Computed values

[PBEsol on r²SCAN geometries] Nb2N (P-31m, #162), Ag impurity, rich limits set by the pure elements or spontaneous vacancies, ignoring other compounds (remark: the same calculation in r2SCAN missed its lab check): Q (V_Nb mechanism, equilibrium, Nb-rich, from the most stable site) = 6.23 eV, equilibrium Ea for Nb-vacancy-assisted diffusion from the ground-state site, N-rich = 4.62 eV
[optB86b-vdW on r²SCAN geometries] Nb4N3 (I4/mmm, #139), Al impurity, rich limits set by the pure elements or spontaneous vacancies, ignoring other compounds (remark: the same calculation in r2SCAN missed its lab check): Q (V_Nb mechanism, equilibrium, Nb-rich, from the most stable site) = 5.23 eV, equilibrium Ea for Nb-vacancy-assisted diffusion from the ground-state site, N-rich = 3.22 eV